compound  case  theory  remark  energy of the final state relative to the neutral dangling bond alone, H2 in the gas and an electron at the conduction edge of Si0.75Ge0.25 [eV]
SiO2 on Si0.75Ge0.25(001) strained to Si  Si dangling bond (backed by two Si and one Ge, a model of the Pb1 centre) near the interface, 1.0 Å into the Si0.75Ge0.25 from interface 1, total charge -1, reaction: Si-H + H in a bond of the channel → bare Si + H2  HISS  one path at one site in one model; the bonds that change differ from those named; the products have a lower arrangement; the same calculation in HSE06 missed its lab check  0.09
Si dangling bond with two Ge back bonds and one O back bond near the interface between a HfO₂/SiO₂ stack and Si₀.₇₅Ge₀.₂₅(001) strained to the Si lattice constant  0.4 Å into the Si0.75Ge0.25 from interface 4, the lower (001) face of Si0.75Ge0.25 against SiO2, total charge -1, reaction: Si-H + H in a bond of the channel → bare Si + H2  DFT-HSE06  one path at one site in one model; the bonds that change differ from those named; the products have a lower arrangement; this method missed its lab check  -0.12